compound  case  theory  remark  result
silanol-terminated SiO2 (α-cristobalite, (101) face) with 4.9 single ≡Si–OH sites per nm²  C atom (bonded to 2 H, C and Al; one of 3 alike) of intact adsorbed AlEt3, surface coverage 0.61 nm⁻²  r2SCAN ΔSCF on r2SCAN+rVV10 geometries  its lab check passed, but had no case like this  core-level C 1s binding energy (from the vacuum level of the adsorbate-free surface, calibrated to one measured line) 288.46 eV
amorphous HfO2 with 6.7 OH per nm²  C atom (bonded to 3 H and C) of intact adsorbed BuOH, coverage 0.84 per nm²  r2SCAN ΔSCF on r2SCAN+rVV10 geometries  its lab check passed, but had no case like this; one small patch, and a learned potential made the glass  core-level C 1s binding energy (from the vacuum level of the adsorbate-free surface, calibrated to one measured line) 289.55 eV
adsorbate-free Mo(110)  C atom (in C2H5; bonded to 2 H and C, and to 3 Mo of the surface) of the adsorbed product of the step ZnEt2 → ZnEt* + Et*, surface coverage 0.89 nm⁻²  PBEsol ΔSCF on r2SCAN+rVV10 geometries  its lab check passed, but had no case like this; the product may have lower forms  core-level C 1s binding energy (from the Fermi level, calibrated to one measured line) 284.70 eV
Si(100)-(2×1), with one H on each dimer atom  C atom (in C3H6O2; bonded to 2 H and 2 C) of reacted EtCOOH (inserted into a surface Si-Si bond), coverage 0.85 per nm²  r2SCAN ΔSCF on r2SCAN+rVV10 geometries  other products may be lower  core-level C 1s binding energy (from the vacuum level of the adsorbate-free surface, calibrated to one measured line) 289.71 eV